First-principles data

We ran hybrid DFT (HSE06) on ScB3N4 [P-43m] and found that its theoretical Eg^dir is 4.833 eV.